Task: estimate the DFT (PBEsol) result for RuAl (ruthenium aluminide) in Pm-3m, no. 221 (uniaxial tension along [111] superimposed on a constant hydrostatic pressure of 8 GPa, other stress components relaxed, stress and strain relative to the hydrostatic state) (remark: past the first instability in r2SCAN).
Answer: true axial stress σt under 15% tensile strain 27.7 GPa, true axial stress σt under 17.5% tensile strain 28.2 GPa, true axial stress σt under 20% tensile strain 28.0 GPa, true axial stress σt under 22.5% tensile strain 27.8 GPa, true axial stress σt under 25% tensile strain 28.0 GPa and true axial stress σt under 27.5% tensile strain 28.0 GPa

Task: estimate the ωB97M-V//ωB97X-D3(BJ) result for the gas-phase dissociation BCpCl2 → BCpCl + Cl (remark: not checked against measurements).
Answer: dissociation energy at 0 K 5.01 eV

Task: estimate the r²SCAN + Landauer transport result for the asymmetric 48.2° grain boundary (5 -7 1)/(-1 -1 1) (Σ15) in fluorite CoSi2 (remark: this method missed its lab check on pure metals' clean boundaries).
Answer: RA 2.06 fΩ m², average electron reflection coefficient, incident from the (5 -7 1) grain 62.0 %, average electron reflection coefficient, incident from the (-1 -1 1) grain 63.3 % and ballistic Landauer conductance per unit area 0.3037 ×10¹⁵ S/m²

Q: What does DFT (r2SCAN) give for a Si interstitial defect in ferroelectric orthorhombic hafnia (at the energy minimum of the migration path) (remark: a rival form or path lies close; not checked against measurements)?
A: The Ω_rel for q = +4 with EF at the valence-band maximum is 18.3 Å³ and the V_rel (q = +4, EF = CBM) is 25.5 Å³.

Q: What does binary-encounter-Bethe (BEB) theory on Hartree-Fock orbitals with an ωB97M-V threshold give for gaseous RuO2H2 (name: dihydridodioxoruthenium) (remark: not checked against measurements; its ionization threshold is unsure; Hartree-Fock's electronic state may differ from DFT's)?
A: The 12 eV total electron ionisation (EI) cross-section is 0.0506 Å², the 15 eV total electron ionisation (EI) cross-section is 0.405 Å², the 20 eV total electron ionisation (EI) cross-section is 1.75 Å², the 30 eV total electron ionisation (EI) cross-section is 4.16 Å², the 50 eV total electron ionisation (EI) cross-section is 6.38 Å² and the 70 eV total electron ionisation (EI) cross-section is 7.11 Å².

Task: estimate the detailed balance with unit sticking on r²SCAN+rVV10//rev-vdW-DF2 result for SiH3N(CH3)2(ads) on HfSi(210) (Si-term., b < c < a) (remark: the same calculation in rev-vdW-DF2 missed its lab check on binding energies).
Answer: log10 of the desorption rate constant in s⁻¹ at 200 °C -0.9, log10 of the desorption rate constant in s⁻¹ at 300 °C 2.5 and log10 of the desorption rate constant in s⁻¹ at 400 °C 4.8

Task: estimate the DFT (r2SCAN) result for diffusion of the Al vacancy along the coincidence interface of IrAl(110) with Ta-terminated WC-type TaN(0001) (matched at 9:16 surface cells, rotated by 5.9°, TaN strained by -0.4% and -4.2%) (remark: this method missed its lab check; an idealized interface; the vacancy's energy stays off the bulk's even in the second layer).
Answer: segregation energy referenced to the identical defect in bulk IrAl (negative values favor segregation) 0.97 eV

Q: What does RPBE ΔSCF on r²SCAN+rVV10 geometries give for a C atom (bonded to H and 2 C; one of 3 alike) of intact adsorbed benzene on clean Co(0001) (adsorbate coverage of 1.19 per nm²) (remark: not checked against measurements)?
A: The core-level C 1s binding-energy shift (relative to C bonded to H and 2 C in gaseous C6H6, after adding the adsorbate-free surface's work function) is -0.82 eV.